Calculated properties

[DFT-HSE06] AlN, Ti_{Al}–Sc_{Al} center, charge -1, spin 1, about Cs symmetry, nucleus: Al with 4 N at 1.84 to 1.90 Å, 3.16 Å from the atom with the most spin, mean of 2 alike (remark: the isotropic part lacks core polarization): smallest-magnitude principal component of A(²⁷Al) = 4.19 MHz, principal ²⁷Al hyperfine coupling of second-largest magnitude = 4.66 MHz, largest-magnitude principal value of the ²⁷Al hyperfine tensor = 6.14 MHz
[DFT-HSE06] α-Al2O3, Ni_{i} defect, charge +3, spin 1/2, about Ci symmetry, nucleus: Al with 6 O at 1.80 to 2.12 Å, 2.85 Å from the atom with the most spin, mean of 2 alike (remark: the isotropic part lacks core polarization): smallest-magnitude principal component of A(²⁷Al) = -1.73 MHz, principal ²⁷Al hyperfine coupling of second-largest magnitude = -3.76 MHz, largest-magnitude principal value of the ²⁷Al hyperfine tensor = -4.09 MHz